Simulation summary

PBEsol on HSE06 bands+SOC gives AlBAs<sub>2</sub> (space group P-4m2, tetragonal) (+0.5% axial strain in the [100] direction) an average μ<sub>e</sub> perpendicular to the stress direction at room temperature of 175.3 cm² V⁻¹ s⁻¹.